First-principles data

alpha-silicon nitride (space group P31c, #159), Re_Si defect, Wyckoff position 6c, coordinated by 4 N at an average distance of 1.74 Å; r²SCAN; Bader charge on Re for defect charge state q = -4: 0.74 e